Calculated properties

## WC [P-6m2], germanium interstitial
RPBE on r2SCAN geometries results
remark: not checked against measurements; it pushes an atom of C off its site
solution energy (against bulk Ge): 8.84 eV